crystal, space group, functional, remark, formation enthalpy [eV per atom], expt.
Ge3C2, Cm, DFT (LDA), -, 0.60, -
ScTiN2, P3m1, PET-OMAD-S (machine-learned potential), -, -2.04, -
Zn4Si3GeN8, P1, DFT (LDA), doubtful: it includes the strain energy of another functional's geometry, -1.05, -
Ni3RuSi8, "Pm-3m, #221", RPBE, -, -0.34, -
MoWSi4, Cmmm, DFT-PBEsol, -, -0.52, -
HfZrSn2S8, "Pm, #6", PBE+D3(BJ), -, -1.09, -
cupric selenate (CuSeO4), "Cmcm, #63", DFT-PBE, doubtful: it includes the strain energy of another functional's geometry, -0.44, CuSeO4 (phase not stated): formation enthalpy -114.36 kcal/mol (298 K)
Ge2BiSbTe5, "R3m, #160", revPBE, doubtful: it includes the strain energy of another functional's geometry, -0.12, -
AlInGa2Zn2O8, "C2/m, #12", r2SCAN+D4, -, -2.18, -
SnSiO4, "C2221, #20", DFT-PBEsol, -, -2.11, -
Ag5CuSn2, "P21/m, #11", MACE-MPA-0 (machine-learned potential), -, 0.01, -
Mg2SnSiN4, "P21, #4", MACE-MPA-0 (machine-learned potential), -, -0.80, -